DFT results

formula; space group; functional; result
Ag4AuZn8; Pmm2; DFT-r2SCAN; "electrons per atom (filled shells, Ag 4d) 9.9; band centre from the Fermi level (filled shells, Ag 4d) -5.42 eV; electrons per atom (filled shells, Au 5d) 9.8; band centre from the Fermi level (filled shells, Au 5d) -4.91 eV; electrons per atom (filled shells, Zn 3d) 10; band centre from the Fermi level (filled shells, Zn 3d) -7.89 eV"
Y8NSe3S4; R-3m; DFT-r2SCAN; "electrons per atom (filled shells, Y 4d) 1.9; band centre from the Fermi level (filled shells, Y 4d) -3.46 eV; electrons per atom (filled shells, N 2p) 4.1; band centre from the Fermi level (filled shells, N 2p) -4.04 eV; electrons per atom (filled shells, Se 4p) 4.6; band centre from the Fermi level (filled shells, Se 4p) -5.12 eV"